Calculated properties

GeSn (Sn content 6.25%)/SiGe (Ge content 62.5%) heterostructure, coherently strained to (001)-oriented Si0.25Ge0.75 by HSE06 + SOC → ΔEc (second layer relative to the first layer) -0.117 eV, ΔEv (first layer relative to the second layer) 0.466 eV, calculated band gap Eg of the first layer 0.521 eV, calculated band gap Eg of the second layer 0.869 eV
orthorhombic YB2C4 (Ibam) by GGA-PBEsol → shear elastic modulus 83 GPa, Young's modulus E 214 GPa
cubic gallium antimonide (111)A on rhombohedral boron(10-11) by r2SCAN+rVV10 → shortest nearest-neighbour distance across the interface 2.07 Å, dipole-induced potential shift at the interface -0.702 eV
hexagonal titanium(0001) on orthorhombic antimony trisulfide (101) by r2SCAN+rVV10 (remark: this method failed a lab check: work of separation) → separation work 3.53 J/m^2
sodium antimonate/silver antimonate heterostructure, coherently strained to (001)-oriented LSAT by a dielectric-dependent hybrid + SOC → ΔEv (first layer relative to the second layer) -1.50 eV, calculated band gap Eg of the first layer 3.63 eV, calculated band gap Eg of the second layer 1.09 eV
Fm-3m PtIn2(111) on Fm-3m CaS(100) by r2SCAN+rVV10 with HSE06 band edges (remark: this method failed a lab check: a barrier's change between two metals on one substrate) → Ec − EF at the interface 1.08 eV, EF − Ev at the interface 2.31 eV
Im-3m W(110) on I41/amd ZrSiO4(110) by r2SCAN+rVV10 → shortest nearest-neighbour distance across the interface 2.05 Å, dipole-induced potential shift at the interface 0.409 eV
cubic zinc selenide (110) on orthorhombic antimony trisulfide (100), coincidence cell 2 by r2SCAN+rVV10 → separation work 0.191 J/m^2, shortest nearest-neighbour distance across the interface 2.60 Å, dipole-induced potential shift at the interface 0.213 eV
cubic scandium antimonide (100)/tetragonal barium titanate (100) interface by r2SCAN+rVV10 with HSE06 band edges (remark: this method failed a lab check: a barrier's change between two metals on one substrate) → Ec − EF at the interface 0.165 eV, EF − Ev at the interface 3.12 eV
SiGe (Ge content 9.375%)/silicon heterostructure, coherently strained to (001)-oriented Si by HSE06 + SOC → ΔEc (second layer relative to the first layer) -0.0244 eV, ΔEv (first layer relative to the second layer) 0.101 eV, calculated band gap Eg of the first layer 1.05 eV, calculated band gap Eg of the second layer 1.12 eV
rhombohedral NH4NaLi2Lu3Be2F17 (R3) by an optimally tuned hybrid with spin-orbit coupling → calculated energy band gap 12.48 eV
silicon(110) with an Er3Si5 overlayer by r2SCAN with HSE06 band edges (remark: 4f levels left out) → Ec − EF at the interface 0.658 eV, EF − Ev at the interface 0.461 eV
Fm-3m MgO(100) on F-43m AlSb(110) by r2SCAN+rVV10 → separation work 0.441 J/m^2, shortest nearest-neighbour distance across the interface 1.82 Å, dipole-induced potential shift at the interface -2.10 eV
cubic lithium telluride (111) on cubic lead titanate (100) by r2SCAN+rVV10 → separation work 0.974 J/m^2, shortest nearest-neighbour distance across the interface 2.05 Å, dipole-induced potential shift at the interface 0.0968 eV
Sr on InAs(001) by r2SCAN with HSE06 band edges (remark: this method failed a lab check: a barrier's change between two contacts on one III–V crystal; this method failed a lab check: a barrier's change between two nitrides or other such compounds on Si or Ge) → Ec − EF at the interface -0.889 eV, EF − Ev at the interface 1.14 eV
trigonal discandium carbide (0001) on tetragonal dititanium nitride (111), coincidence cell 2 by r2SCAN+rVV10 → separation work 2.91 J/m^2, shortest nearest-neighbour distance across the interface 2.10 Å, ΔΦ (film relative to the substrate) 0.116 eV